Calculated properties

Within DFT-r2SCAN, Cs3YF6 (P21/c) is found to have a hole eff. mass (b direction) of 16 m₀, a valence-band hole effective mass at an angle of 3° to the reciprocal axis c* of 20 m₀ and a hole band mass in a direction inclined at 3° to [100] of 31 m₀.
LaNiO$_6$Po (#5) was studied in r²SCAN+U, where its m$_h$* at 3° from [10$\bar{1}$] equals 3.1 m₀, its m$_h$* at 4° from [101] equals 5.0 m₀ and its hole eff. mass (b direction) equals 5.9 m₀.
In2GeF6 (P-3m1) was studied in DFT-r2SCAN, where its m$_h$* (ab plane) equals 2.4 m₀ and its hole effective mass along [001] equals 9.7 m₀.
Within DFT-r2SCAN, Ag$_2$ClF (#64) is found to have a m*$_h$,a of 1.4 m₀, a hole effective mass along [001] of 1.9 m₀ and a hole eff. mass (b direction) of 7.2 m₀.
Ba4SrMo3O12 (Immm) was studied in r²SCAN+U, where its hole eff. mass (b direction) equals 2.6 m₀, its hole effective mass along [001] equals 2.9 m₀ and its m*$_h$,a equals 22 m₀.
Within r²SCAN+rVV10, Ga$_3$InTe$_4$ (#186) is found to have a m$_h$* (ab plane) of 1.0 m₀ and a hole effective mass along [001] of 0.12 m₀.
Within r²SCAN+rVV10, monoclinic GeAs (C2/m) is found to have a m*$_h$,a of 0.16 m₀, a hole eff. mass (b direction) of 0.53 m₀ and a m$_h$* (⊥ ab plane) of 2.6 m₀.
Within r²SCAN+rVV10, AgTe$_2$Tm (#164) is found to have a m$_h$* (ab plane) of 0.23 m₀ and a hole effective mass along [001] of 0.63 m₀.
ScKRb2F6 (P2_1/c) was studied in DFT-r2SCAN, where its hole eff. mass (b direction) equals 49 m₀.
Within r²SCAN+rVV10, CI$_2$Y$_2$ (#164) is found to have a m$_h$* (ab plane) of 0.59 m₀ and a hole effective mass along [001] of 3.6 m₀.
C$_4$Cd$_3$O$_{12}$Sr (#155) was studied in DFT-r2SCAN, where its m$_h$* (ab plane) equals 2.5 m₀ and its hole effective mass along [001] equals 6.0 m₀.
CsMnN$_3$O$_6$ (#146) was studied in r²SCAN+U, where its m$_h$* (ab plane) equals 9.2 m₀ and its hole effective mass along [001] equals 5.1 m₀.